First-principles data

* ZrNbCGe [P-3m1, No. 164]: PBEsol+DMFT largest long-lived d-shell local moment in the paramagnetic state 0.080 μ_B, largest instantaneous d-shell moment m_inst 1.692 μ_B, quasiparticle mass enhancement 1/Z 1.036
* K2HfRuO6 [Fm-3m, No. 225]: PBEsol+DMFT largest long-lived d-shell local moment in the paramagnetic state 1.138 μ_B, largest instantaneous d-shell moment m_inst 1.990 μ_B, quasiparticle mass enhancement 1/Z 1.989
* ScNiGa5 [P4/mmm, No. 123]: PBEsol+DMFT largest long-lived d-shell local moment in the paramagnetic state 0.000 μ_B, largest instantaneous d-shell moment m_inst 0.980 μ_B, quasiparticle mass enhancement 1/Z 1.043
* BaRu2BGe2 [P4/mmm, No. 123]: PBEsol+DMFT largest long-lived d-shell local moment in the paramagnetic state 0.040 μ_B, largest instantaneous d-shell moment m_inst 1.436 μ_B, quasiparticle mass enhancement 1/Z 1.052
* WMo2 [Fmmm]: PBEsol+DMFT largest long-lived d-shell local moment in the paramagnetic state 0.052 μ_B, largest instantaneous d-shell moment m_inst 1.733 μ_B, quasiparticle mass enhancement 1/Z 1.067
* TiCo2Pt [P4/mmm], -1.5% biaxial strain in the (001) plane: PBEsol+DMFT largest long-lived d-shell local moment in the paramagnetic state 0.442 μ_B, largest instantaneous d-shell moment m_inst 1.594 μ_B, quasiparticle mass enhancement 1/Z 1.744
* BaVPO6 [P312, No. 149]: PBEsol+DMFT largest long-lived d-shell local moment in the paramagnetic state 0.000 μ_B, largest instantaneous d-shell moment m_inst 1.433 μ_B
* MgTaCo2 [P4/mmm, No. 123], (001)-plane biaxial strain: +1.6%, cell clamped out of plane: PBEsol+DMFT largest long-lived d-shell local moment in the paramagnetic state 0.364 μ_B, largest instantaneous d-shell moment m_inst 1.444 μ_B, quasiparticle mass enhancement 1/Z 1.654
* TaNbN [P-3m1, No. 164]: PBEsol+DMFT largest long-lived d-shell local moment in the paramagnetic state 0.077 μ_B, largest instantaneous d-shell moment m_inst 1.676 μ_B, quasiparticle mass enhancement 1/Z 1.050
* Ti2CSi MAX phase: PBEsol+DMFT largest long-lived d-shell local moment in the paramagnetic state 0.086 μ_B, largest instantaneous d-shell moment m_inst 1.562 μ_B, quasiparticle mass enhancement 1/Z 1.097
* MoN2 [P-6m2], at 2.5 GPa: PBEsol+DMFT largest long-lived d-shell local moment in the paramagnetic state 0.000 μ_B, largest instantaneous d-shell moment m_inst 1.663 μ_B
* ScZrRuCu [Imm2]: PBEsol+DMFT largest long-lived d-shell local moment in the paramagnetic state 0.024 μ_B, largest instantaneous d-shell moment m_inst 1.450 μ_B, quasiparticle mass enhancement 1/Z 1.021
* Ti2S2SeTe [P3m1, No. 156]: PBEsol+DMFT largest long-lived d-shell local moment in the paramagnetic state 0.097 μ_B, largest instantaneous d-shell moment m_inst 1.512 μ_B, quasiparticle mass enhancement 1/Z 1.145
* NiAgAl2 [Fm-3m, No. 225]: PBEsol+DMFT largest long-lived d-shell local moment in the paramagnetic state 0.024 μ_B, largest instantaneous d-shell moment m_inst 0.921 μ_B, quasiparticle mass enhancement 1/Z 1.076
* ZrFe5 [F-43m]: PBEsol+DMFT largest long-lived d-shell local moment in the paramagnetic state 2.557 μ_B, largest instantaneous d-shell moment m_inst 2.787 μ_B
* MgFeNi2C [P4/mmm, No. 123], -1.5% uniaxial strain parallel to [100]: PBEsol+DMFT largest long-lived d-shell local moment in the paramagnetic state 0.766 μ_B, largest instantaneous d-shell moment m_inst 1.828 μ_B, quasiparticle mass enhancement 1/Z 1.919
* Na2CoSnI6 [R3, No. 146]: PBEsol+DMFT (remark: doubtful: the run may have ended in a false, metastable or unconverged electronic or spin state) largest long-lived d-shell local moment in the paramagnetic state 2.966 μ_B, largest instantaneous d-shell moment m_inst 2.980 μ_B
* HfZr2VN4 [P2/m, No. 10]: PBEsol+DMFT largest long-lived d-shell local moment in the paramagnetic state 1.837 μ_B, largest instantaneous d-shell moment m_inst 2.366 μ_B
* Cr3WSb8 [P422]: PBEsol+DMFT largest long-lived d-shell local moment in the paramagnetic state 4.015 μ_B, largest instantaneous d-shell moment m_inst 4.156 μ_B
* VC [Cmcm]: PBEsol+DMFT largest long-lived d-shell local moment in the paramagnetic state 0.075 μ_B, largest instantaneous d-shell moment m_inst 1.743 μ_B, quasiparticle mass enhancement 1/Z 1.163
* Hg2WMoN4 [P-6m2, No. 187]: PBEsol+DMFT largest long-lived d-shell local moment in the paramagnetic state 0.101 μ_B, largest instantaneous d-shell moment m_inst 1.672 μ_B, quasiparticle mass enhancement 1/Z 1.030
* Sc5Co4Pt [P4/mmm, No. 123]: PBEsol+DMFT largest long-lived d-shell local moment in the paramagnetic state 0.348 μ_B, largest instantaneous d-shell moment m_inst 1.440 μ_B, quasiparticle mass enhancement 1/Z 1.603
* LaBiTiAlO6 [R3, No. 146]: PBEsol+DMFT largest long-lived d-shell local moment in the paramagnetic state 0.919 μ_B, largest instantaneous d-shell moment m_inst 1.334 μ_B
* W3Nb [Cmcm, No. 63]: PBEsol+DMFT largest long-lived d-shell local moment in the paramagnetic state 0.065 μ_B, largest instantaneous d-shell moment m_inst 1.696 μ_B, quasiparticle mass enhancement 1/Z 1.017
* Ti4Rh [R-3m]: PBEsol+DMFT largest long-lived d-shell local moment in the paramagnetic state 0.169 μ_B, largest instantaneous d-shell moment m_inst 1.677 μ_B, quasiparticle mass enhancement 1/Z 1.204
* Ta3Ru [Fm-3m, No. 225]: PBEsol+DMFT largest long-lived d-shell local moment in the paramagnetic state 0.078 μ_B, largest instantaneous d-shell moment m_inst 1.539 μ_B, quasiparticle mass enhancement 1/Z 1.036
* rock-salt NbC [Fm-3m], +1.8% shear strain between [110] and [001]: PBEsol+DMFT largest long-lived d-shell local moment in the paramagnetic state 0.031 μ_B, largest instantaneous d-shell moment m_inst 1.654 μ_B, quasiparticle mass enhancement 1/Z 1.058
* Ti2GeN [R-3m, No. 166]: PBEsol+DMFT largest long-lived d-shell local moment in the paramagnetic state 0.139 μ_B, largest instantaneous d-shell moment m_inst 1.559 μ_B, quasiparticle mass enhancement 1/Z 1.198
* MnFe2Pt [R-3m, No. 166], using the MnFe2Ni cell parameters: PBEsol+DMFT largest long-lived d-shell local moment in the paramagnetic state 2.048 μ_B, largest instantaneous d-shell moment m_inst 2.829 μ_B, quasiparticle mass enhancement 1/Z 3.654
* FeS [P63/mmc]: PBEsol+DMFT largest long-lived d-shell local moment in the paramagnetic state 0.481 μ_B, largest instantaneous d-shell moment m_inst 1.723 μ_B, quasiparticle mass enhancement 1/Z 1.626
* MgNbRuIr [F-43m, No. 216]: PBEsol+DMFT largest long-lived d-shell local moment in the paramagnetic state 0.058 μ_B, largest instantaneous d-shell moment m_inst 1.692 μ_B
* BaCdCu2O4 [Cmmm, No. 65]: PBEsol+DMFT largest long-lived d-shell local moment in the paramagnetic state 0.822 μ_B, largest instantaneous d-shell moment m_inst 0.932 μ_B